First-principles data

AlAs (F-43m, No. 216), one-dimensional strain normal to (100), laterally clamped by RPBE (remark: not checked against measurements) -> ideal strength in uniaxial strain (first peak of the true stress) 20.0 GPa, engineering tensile strain at the peak stress 36 %
α-cristobalite SiO2 cut along the (101) plane and hydroxylated to 4.9 Q³ Si–OH groups per nm², etch step (*O)SiF(CH3)2 + HF(g) + H2O(g) → *OH + H2O(g) + SiF2(CH3)2(g) (HF breaking the last Si-O back bond, with H2O as the proton's relay), computational cell spanning 1.63 nm² in the surface plane by transition-state theory on HSE06-D3(BJ)//r2SCAN+rVV10 (remark: r2SCAN+rVV10 missed its lab check on barriers; the products lie above the transition state) -> log10 of the rate constant of crossing the barrier in s⁻¹ (from the adsorbed state, 25 °C) -3.8, log10 of the rate constant of crossing the barrier in s⁻¹ (from the adsorbed state, 250 °C) 2.9, log10 of the rate constant of crossing the barrier in s⁻¹ (from the adsorbed state, 600 °C) 6.5
diamond-cubic Ge (Fd-3m), P on Ge's site next to Sn on Ge's site, at the measured lattice, charge +1, C3v symmetry by RPBE -> mean distance from P to 3 Ge neighbours (for the defect's P, 64-site cell, one k-point) 2.402 Å
Si(100)-2×1 fully covered by Cl-Si-Si-Cl dimers, one impact of a neutral 25 eV Ne atom, normal-incidence trajectory, lateral offset 1.91 Å from Si (1.2 Å below top) and 0.14 Å from Si (2.5 Å below top), T = 0 K, depths from the top host atom (positive into the slab) by r2SCAN molecular dynamics (remark: the slab is thin for this impact; one trajectory, not a mean) -> depth of the projectile (at 351.2 fs) -4.02 Å
gas-phase reaction SiF4 + Si(CH3)3(N(CH3)2) → SiF3N(CH3)2 + SiF(CH3)3 by ωB97M-V//ωB97X-D3(BJ) (remark: not checked against measurements) -> reaction enthalpy at 298 K -33.7 kJ/mol, Gibbs energy of reaction at 100 °C and 1 bar -38.3 kJ/mol, Gibbs energy of reaction at 200 °C and 1 bar -39.5 kJ/mol, Gibbs energy of reaction at 300 °C and 1 bar -40.7 kJ/mol, Gibbs energy of reaction at 400 °C and 1 bar -42.0 kJ/mol
zircon (ZrSiO4), Va_O–H_i pair, charge -3, C1 symmetry, local vibrational mode: the 2nd highest of 3 by PBEsol at r2SCAN's lattice -> harmonic wavenumber 1183 cm-1
aqueous-phase Si-Si bond-breaking reaction of HF with SiF3-Si(SiH3)2GeH3 (a model compound for SiGe), extra explicit waters: 3, etchant: 1 M, mechanism: associative by ωB97M-V/SMD//B3LYP-D4 (remark: this method missed its lab check) -> electronic energy of the reactant complex relative to the separated reactants -26.7 kJ/mol, electronic energy of the first transition state relative to the separated reactants (Si-F forms and H transfer) -26.8 kJ/mol, electronic energy of the first intermediate relative to the separated reactants (adduct) -61.6 kJ/mol, electronic energy of the second transition state relative to the separated reactants (Si-O forms) -22.3 kJ/mol, electronic energy of the second intermediate relative to the separated reactants (adduct) -38.5 kJ/mol, electronic energy of the third transition state relative to the separated reactants (Si-Si breaks and H transfer) 15.6 kJ/mol
CoAl (Pm-3m, No. 221), shear plane (123), shear direction [-1-11], remaining stresses zero by DFT-PBEsol -> true shear stress (at 21% shear strain) 11.0 GPa, true shear stress (at 24.5% shear strain) 11.5 GPa, true shear stress (at 28% shear strain) 12.1 GPa, true shear stress (at 31.5% shear strain) 12.6 GPa, true shear stress (at 35% shear strain) 12.6 GPa, true shear stress (at 38.5% shear strain) 12.6 GPa
gallium in place of an nickel atom in amorphous Ni50Zr50, average over sites by DFT-r2SCAN (remark: this method missed its lab check; a learned potential made the glass; only 2 sites gave a value; sites were chosen for an easy hop of the host's atom) -> activation energy of the vacancy hop relative to Ni's own (barrier difference less binding) -0.03 eV
TiSi (Pnma, No. 62), site-exchange disorder, S = 0.75, where S = 1 is full order and S = 0 a random alloy, magnetic moments started ferromagnetic by DFT-PBEsol (remark: the lattice partly rebuilt itself on relaxing; a cell changed shape, which a film might not allow; relaxed without spin) -> density 4.22 g/cm³, volume change from the perfect crystal with as many sites (uncertain by 0.5 points or more) 3.0 %
the reaction N2H4* + I* → NH2NH* + HI* on Mo(110) precovered with 5.3 I per nm², 1.12 nm² cell by RPBE//rev-vdW-DF2 (remark: the layer rearranges into a higher form than its reference, and a lower one may exist; the barrier may be too high, as the path starts above the reactants' lowest state) -> activation barrier from the separately adsorbed reactants 1.30 eV
(0001)-oriented β-Si3N4 with surface concentrations of 6.0 × 10¹⁴ OH/cm² and 6.0 × 10¹⁴ NH/cm², C atom (in C12H33N4Zr; bonded to 2 H, N and C; C-N 1.49 Å, C-C 1.51 Å) of reacted Zr(NEtMe)4 (turned into C12H33N4Zr (with H from the slab, on O)), surface concentration Γ = 0.67 nm⁻² by r2SCAN ΔSCF on r2SCAN+rVV10 geometries (remark: not checked against measurements; the surface is metastable, as it has a lower form; other products may be lower) -> core-level C 1s binding-energy shift (relative to C bonded to 2 H, N and C in gaseous Zr(NEtMe)4) 0.73 eV, initial-state part of the C 1s shift (relative to C bonded to 2 H, N and C in gaseous Zr(NEtMe)4) 1.46 eV, final-state (screening) part of the C 1s shift (relative to C bonded to 2 H, N and C in gaseous Zr(NEtMe)4) -0.73 eV
an O vacancy near the interface of SiO2 on the polar faces of GaN, 6.1 Å into the amorphous SiO2 from interface 1, the Ga face, (0001), of GaN against SiO2, total charge 0, reaction: Si-Si + HF → Si-F + H-Si by HISS (remark: one path at one site in one model; may include a change elsewhere in the stack; not checked against measurements) -> energy of the initial state relative to the neutral site alone and HF in the gas -0.04 eV, energy of the transition state relative to the neutral site alone and HF in the gas 1.11 eV, energy of the final state relative to the neutral site alone and HF in the gas -3.21 eV
TaN (P-6m2, No. 187), free-standing [0001] nanowire (d = 1.34 nm), 38-atom Ta19N19 repeat unit by PBEsol on rescaled r2SCAN geometries (remark: a lower magnetic state may have been missed) -> density of states at the Fermi level 0.419 states/(eV atom)
the reaction Ru(C2H5)Cp(CO)2* → RuCp(CO)2* + C2H5* on Ru(0001) precovered with 10.1 O per nm², 1.59 nm² cell by RPBE//rev-vdW-DF2 (remark: the reactant is unbound in this method, so this means little; the top lies below the separated reactants or products) -> activation barrier from the adsorbed reactant -0.17 eV
cubic bixbyite In2O3(111) with a hydroxylated surface of 3.4 bridging OH/nm², etch step *In + *OH + HF(g) → *In-F + H2O(g) (HF turning OH into H2O), computational cell spanning 1.78 nm² in the surface plane by r2SCAN+rVV10 (remark: not checked against measurements; a higher saddle may lie on the way; includes a rearrangement after desorption; no saddle was found; the barrier from the intact adsorbed state is unknown) -> overall barrier (largest rise from any state to a later one, desorption included) 0.92 eV